Calculated properties

| formula | space group | functional | result |
|---|---|---|---|
| MoTi2Sc | P4/mmm, no. 123 | r2SCAN | site-averaged Sc spin moment (incl. induced contributions) 0.75 Bohr magnetons; site-averaged Ti spin moment (incl. induced contributions) 0.50 Bohr magnetons; site-averaged Mo spin moment (incl. induced contributions) 0.28 Bohr magnetons |
| Ni2NaP3O10 | P21/m, no. 11 | r2SCAN+U | site-averaged Ni spin moment (incl. induced contributions) 2 Bohr magnetons |
| TaMnO4 | P-1, no. 2 | r2SCAN+U | site-averaged Mn spin moment (incl. induced contributions) 4 Bohr magnetons |
| α-CrO2H | R3m, no. 160 | r2SCAN+U+rVV10 | site-averaged Cr spin moment (incl. induced contributions) 3 Bohr magnetons |